At the r²SCAN+rVV10 with HSE06 band edges level, the pyrite-type PtAs₂(100)/monoclinic Ga₂O₃(100) heterojunction shows a barrier height for holes going from the film to the substrate of 2.52 eV.

According to r²SCAN+rVV10, hexagonal C(0001) on top of cubic HoTe(100) has an ideal work of separation of 0.580 J/m², a minimum interfacial distance of 2.52 Å and a contact potential of 1.02 eV.

According to r²SCAN+rVV10, tetragonal Cu₂CdSnS₄(001) on top of orthorhombic BaH₂(100) has an ideal work of separation of 0.905 J/m², a minimum interfacial distance of 1.60 Å and an interfacial dipole shift of 1.02 eV.

According to r²SCAN+rVV10, cubic SnF₃(111) on top of hexagonal PbI₂(0001) [4H polytype] has an ideal work of separation of 0.147 J/m², a minimum interfacial distance of 3.39 Å and an interfacial dipole shift of 0.225 eV.

According to r²SCAN+rVV10, the ZrO₂(001) (baddeleyite type)–NiAl(110) interface (remark: this method failed a lab check: a work of adhesion's change between two substrates) has an ideal work of separation of 1.26 J/m², an effective work of adhesion min(W_sep, 2γ_metal) of 1.26 J/m² and a contact angle of 112 degrees.

At the r²SCAN+rVV10 level, the orthorhombic perovskite-structured SrHfO₃(001)–RuAl(110) interface (remark: this method failed a lab check: a work of adhesion's change between two substrates) shows an ideal work of separation of 1.47 J/m², an effective work of adhesion min(W_sep, 2γ_metal) of 1.47 J/m² and a contact angle of 117 degrees.

According to HSE06 with spin–orbit coupling, In₀.₅Ga₀.₅Sb/In₀.₁₂₅Al₀.₆₂₅Ga₀.₂₅Sb on a (001) In₀.₂₅Al₀.₇₅Sb substrate has a barrier height for electrons going from the first layer to the second layer of 0.636 eV, a barrier height for holes going from the first layer to the second layer of 0.293 eV, a computed Eg(first layer) of 0.271 eV and a computed Eg(second layer) of 1.20 eV.

According to r²SCAN+rVV10, Pm-3m CuAu3(100) on P6222 NbSi2(10-10), fit 3 has an ideal work of separation of 3.11 J/m², a minimum interfacial distance of 2.36 Å and a contact potential of 1.35 eV.

At the HSE06 with spin–orbit coupling level, In0.3125Ga0.6875P/In0.125Al0.875As on GaAs(001) shows a barrier height for electrons going from the first layer to the second layer of -0.0924 eV, a barrier height for holes going from the first layer to the second layer of 0.00109 eV, a computed Eg(first layer) of 1.96 eV and a computed Eg(second layer) of 1.87 eV.

At the r²SCAN+rVV10 level, Pm-3m Ti3AlC(100) on P63/mmc Ru(10-10) shows an ideal work of separation of 5.11 J/m², a minimum interfacial distance of 1.99 Å and a contact potential of -0.436 eV.

According to r²SCAN+rVV10, cubic LaSb(100) on top of rhombohedral MoS₂(0001) has a minimum interfacial distance of 3.17 Å and an interfacial dipole shift of -0.769 eV.

At the r²SCAN+rVV10 level, Fm-3m Ag(111) on R-3m TlErS2(0001) (remark: this method failed a lab check: work of separation) shows an ideal work of separation of 0.511 J/m².

According to r²SCAN+rVV10 with HSE06 band edges, the cubic FeSi(100)/tetragonal BPO₄(100) heterojunction has a barrier height for holes going from the film to the substrate of 7.22 eV and a barrier height for electrons going from the substrate to the film of -0.957 eV.

According to r²SCAN+rVV10, tetragonal CsAgO(110) on top of cubic AlP(110) has an ideal work of separation of 0.327 J/m², a minimum interfacial distance of 3.11 Å and an interfacial dipole shift of -1.86 eV.

According to r²SCAN+rVV10, monoclinic TaSe₃(10-2) on top of chalcopyrite MgGeAs₂(110), lattice match 2 has a minimum interfacial distance of 2.47 Å and an interfacial dipole shift of 0.397 eV.

According to a dielectric-dependent hybrid with spin–orbit coupling, β-Al0.25In0.25Ga1.5O3/β-Al0.25Ga1.75O3 on β-In0.25Ga1.75O3(010) has a barrier height for electrons going from the first layer to the second layer of 0.195 eV, a computed Eg(first layer) of 4.90 eV and a computed Eg(second layer) of 5.05 eV.

According to r²SCAN+rVV10 with HSE06 band edges, P-42m AgIn5Se8(001) on Fm-3m HgF2(110) has a barrier height for holes going from the film to the substrate of 1.86 eV and a barrier height for electrons going from the substrate to the film of 0.556 eV.

According to r²SCAN+rVV10, P6/mmm TaB2(10-11) on P63/mmc NiAs(10-10) has an ideal work of separation of 1.94 J/m², a minimum interfacial distance of 2.04 Å and a contact potential of -0.568 eV.

At the HSE06 with spin–orbit coupling level, Al₀.₃₁₂₅Ga₀.₆₈₇₅As₀.₅₆₂₅P₀.₄₃₇₅/In₀.₂₅Al₀.₇₅P on a (110) In₀.₂₅Al₀.₇₅P substrate shows a barrier height for electrons going from the first layer to the second layer of -0.363 eV, a barrier height for holes going from the first layer to the second layer of 0.546 eV, a computed Eg(first layer) of 2.02 eV and a computed Eg(second layer) of 2.21 eV.

According to r²SCAN+rVV10 with HSE06 band edges, the orthorhombic MgB₄(001)/TiO₂(101) [P4₂/mnm] heterojunction, lattice match 3 has a barrier height for holes going from the film to the substrate of 2.70 eV and a barrier height for electrons going from the substrate to the film of -0.00308 eV.

According to r²SCAN+rVV10 with HSE06 band edges, the hexagonal Al₅C₃N(0001)/hexagonal WSe₂(0001) heterojunction, lattice match 2 has a barrier height for holes going from the film to the substrate of 0.294 eV and a barrier height for electrons going from the substrate to the film of 1.18 eV.

At the r²SCAN+rVV10 level, rhombohedral Y₂C(10-14) on top of orthorhombic ScAlO₃(100) shows a minimum interfacial distance of 2.25 Å and an interfacial dipole shift of -0.193 eV.

According to r²SCAN+rVV10, Pm-3m YMg(100) on I-42d CdGeAs2(100) (remark: this method failed a lab check: work of separation) has an ideal work of separation of 3.11 J/m².

According to r²SCAN+rVV10 with HSE06 band edges, the orthorhombic CaNb₂O₄(100)/orthorhombic SrZrO₃(010) heterojunction has a barrier height for holes going from the film to the substrate of 3.65 eV and a barrier height for electrons going from the substrate to the film of 0.443 eV.

According to r²SCAN+rVV10, rhombohedral RbYS₂(0001) on top of cubic Ge(100) has an ideal work of separation of 0.396 J/m², a minimum interfacial distance of 3.55 Å and an interfacial dipole shift of -3.29 eV.

At the DFT (r2SCAN) level, 6R-CaSi₂ shows a r²SCAN adhesion energy per unit area on aluminum (111) of 0.98 J/m², an interfacial energy with Al(111) (r2SCAN) of 0.79 J/m² and a ratio of work of adhesion to work of cohesion for the interface with Al(111) (DFT-r2SCAN) of 0.52.

According to r²SCAN+rVV10, Pnma ThS2(100) on Fm-3m MgO(100), fit 2 has an ideal work of separation of 0.299 J/m², a minimum interfacial distance of 2.71 Å and an interfacial dipole shift of 0.0933 eV.

At the r²SCAN+rVV10 level, cubic Li₂S(110) on top of tetragonal SnO₂(100) shows an ideal work of separation of 0.796 J/m², a minimum interfacial distance of 1.95 Å and an interfacial dipole shift of -1.01 eV.

At the a dielectric-dependent hybrid with spin–orbit coupling level, SrZrO3/Ba0.5Sr0.5Zr0.5Hf0.5O3 on La0.5Bi0.5LuO3(001) (remark: this method failed a lab check: barrier for electrons) shows a barrier height for electrons going from the first layer to the second layer of -0.0523 eV.

According to r²SCAN+rVV10, P63/mmc La(0001) on I4/mmm WSi2(001) has an ideal work of separation of 3.47 J/m², a minimum interfacial distance of 2.91 Å and a contact potential of -1.23 eV.

According to r²SCAN+rVV10 with HSE06 band edges, a vertical PtSSe/Mo₀.₇₅W₀.₂₅Te₂ heterostructure of monolayers has a barrier height for electrons going from the bottom layer to the top layer of -0.203 eV.

According to r²SCAN+rVV10 with HSE06 band edges, the rhombohedral RbLuSe₂(0001)/tetragonal LaOCl(001) heterojunction has a barrier height for holes going from the film to the substrate of 4.93 eV and a barrier height for electrons going from the substrate to the film of 1.99 eV.